{"compound": "CsSbS2", "space_group": "P21/c", "method": "r2SCAN0", "formation energy [eV/atom]": -0.89}